We ran r2SCAN on HSE06 geometries on carbon substituting for oxygen in monoclinic HfO₄Zr [No. 7] (polar orthorhombic phase, Hf and Zr in alternate (001) planes, charge +1, spin 1/2, on the O site with 2 Hf and 2 Zr at a mean 2.19 Å, about C1 symmetry, nucleus: Zr with 7 O at 2.04 to 2.27 Å, 4.52 Å from the atom with the most spin) (remark: this charge is never the stable one) and found that its ⁹¹Zr quadrupole coupling constant CQ is -18.9 MHz and its Voronoi atomic spin population ρ is 0.006 electrons.
We ran r2SCAN on HSE06 geometries on an oxygen monovacancy adjacent to an oxygen monovacancy in monoclinic O₂Zr (charge -1, spin 1/2, on the O site with 4 Zr at a mean 2.21 Å and the O site with 4 Zr at a mean 2.21 Å, about Ci symmetry, nucleus: Zr with 6 O at 2.05 to 2.26 Å, 3.46 Å from the atom with the most spin, mean of 2 alike) (remark: not checked against measurements) and found that its ⁹¹Zr quadrupole coupling constant CQ is -38.6 MHz.